Task: estimate the r2SCAN+rVV10 result for single Co atom on freestanding h-BN monolayer with a 21.8° tilt grain boundary of pentagon-heptagon (5-7) pairs containing B-B bonds (where it lands from above).
Answer: q_Bader(Co) 0.20 e, atomic moment of cobalt by Hirshfeld analysis 2.55 μB, net spin magnetization 3 μB and nearest-neighbour Co–B distance 2.03 angstrom

Q: What does r2SCAN on r2SCAN+rVV10 geometries give for a surface Co atom (bonded to 9 Co, and to O of the adsorbate; level with the adsorbate-free surface's top heavy atom; one of 3 alike) beside the adsorbed product of the step MoOCl4 → MoOCl3* + Cl* on clean Co(0001) (coverage 1.19 per nm²) (remark: the product may have lower forms)?
A: The ground-state QTAIM charge of Co is 0.20 e, the Co Bader charge (core-hole state, incl. hole charge) is 0.06 e, the site-resolved Co spin moment in the electronic ground state is 1.82 μB and the Co local magnetic moment (spin part, with core hole) is 0.50 μB.

Q: What does r2SCAN on r2SCAN+rVV10 geometries give for a surface Co atom (bonded to 7 Si, and to Br of the adsorbate; 0.5 Å below the adsorbate-free surface's top heavy atom; one of 2 alike) beside reacted Br2 (split into 2 × Br (on Co and Si)) on CoSi₂(111) (bare, Si-Co-Si termination) (coverage 0.91 per nm²) (remark: other products may be lower)?
A: The ground-state QTAIM charge of Co is -0.83 e, the Co Bader charge (core-hole state, incl. hole charge) is -0.58 e and the spread of the Co 2p3/2 initial-state shifts across like atoms (highest minus lowest) is 0.06 eV.